Computed values

With r2SCAN+D3(BJ)-ATM, we obtain for a neutral O vacancy (next to 1 In and 2 Sc) in Sc2IrInO8 (Cmmm) (24-atom cell, from the pure elements) an E_f of 1.26 eV.